Calculated properties

crystal & case & functional & remark & result \\
\hline
an O vacancy with added SH near the interface of amorphous Al2O3 on amorphous InGaZnO4 & 0.6 Å into the amorphous Al2O3 from interface 1 & DFT-HSE06 & one site in one model; shallow levels aren't counted; the passivant doesn't stay bonded at the defect; the defect moves or rebonds away from this site; includes a wider rearrangement of the stack; a more oxidized form may be more stable; its depth differs with its charge & stable charge with the Fermi level at the VBM of amorphous InGaZnO4 5 e \\
substitutional Zn on an Si site near the amorphous SiO$_2$/amorphous InGaZnO$_4$ interface & 2.1 Å from interface 2 in a-SiO$_2$, coordinated by 4 O & TASK & one site in one model; shallow levels aren't counted; includes a wider rearrangement of the stack & stable charge with the Fermi level at the VBM of amorphous InGaZnO4 0.00 e; stable charge with the Fermi level at the CBM of amorphous InGaZnO4 -2 e \\